DFT (r2SCAN) run on Mg3IrBi [Pmma] finished: mean interband ε2 from 800 to 2500 nm = 17